DFT results

Task: estimate the rVV10 result for C26H10F4S4 (space group P21/c) (pressurized to 1.5 GPa).
Answer: frequency of the lowest Γ-point optical mode (negative values denote imaginary frequencies) 25.32 cm-1

Task: estimate the HSE result for EuLi4P3 (space group P4/mmm).
Answer: frequency of the lowest Γ-point optical mode (negative values denote imaginary frequencies) 92.70 cm-1

Q: What does PET-OMAD-S (machine-learned potential) give for ordered K0.5Na0.5AlGe (space group P4mm) (pressurized to 4 GPa)?
A: The frequency of the lowest Γ-point optical mode (negative values denote imaginary frequencies) is 94.67 cm-1.

Q: What does MACE-MPA-0 (machine-learned potential) give for IO4Sb2Yb (space group P4/mmm)?
A: The frequency of the lowest Γ-point optical mode (negative values denote imaginary frequencies) is 37.36 cm-1.